Calculated properties

Ag diffusion within the Σ5 symmetric tilt grain boundary with (310) boundary plane and [001] tilt axis in fcc Au | RPBE (remark: the same calculation in r2SCAN missed its lab check; may depend on the cell's width) | migration barrier of the pair of substitutional Ag and a vacancy on Au sites (along [1-30]) 0.53 eV | migration barrier of the Ag interstitial or interstitialcy (along [001]) 0.47 eV | migration barrier of the Ag interstitial or interstitialcy (along [1-30]) 0.47 eV